Simulation summary

compound & system & theory & remark & result \\
\hline
low-density amorphous structure of InGaZnO$_{4}$ at 5.24 grams per cubic centimetre & In atom (bonded to 6 O; 3.91 Å from the defect) at interstitial H (charge -1; as H on metal; nearest metals In at 1.8 Å, Zn at 2.0 Å, Zn at 2.4 Å, Zn at 2.5 Å and In at 3.2 Å) & HSE06 on r²SCAN geometries & such values missed their lab check, which had only other elements; a learned potential made the glass; usually not the lowest form at this charge & quadrupole coupling C_Q of ¹¹⁵In -219 MHz \\
hydrogenated amorphous silicon carbonitride (SiCN:H) with 39% H (modelled as Si36N22C28H54) & one triplet O2 molecule, at one cell's lowest site, centred 2.69 Å from the nearest atom of the undisturbed glass, closest contact O to H 2.53 Å, at rest & r²SCAN+rVV10 & the glass is a bond-switching model; the search can miss sites where the gas takes an electron or reacts & harmonic wavenumber of the guest with the glass held still (highest mode) 1620 cm-1; harmonic wavenumber of the guest with the glass held still (2nd highest mode) 100 cm-1; harmonic wavenumber of the guest with the glass held still (3rd highest mode) 80 cm-1; harmonic wavenumber of the guest with the glass held still (4th highest mode) 50 cm-1; harmonic wavenumber of the guest with the glass held still (5th highest mode) 50 cm-1; harmonic wavenumber of the guest with the glass held still (6th highest mode) 40 cm-1 \\
wurtzite gallium mononitride & Fe at the Ga position next to H at an interstitial site ($\mathrm{Fe_{Ga}}$–$\mathrm{H_{i}}$), charge state 0, Cs symmetry & r2SCAN & - & bond length H-N (at the defect) 1.030 Å; net spin moment 4 μB \\
CHOH adsorbed on Pt(111) & - & r²SCAN+rVV10//rev-vdW-DF2 & the same calculation in rev-vdW-DF2 missed its lab check & formation energy (against CH4(g), H2O(g) and H2(g)) 1.00 eV \\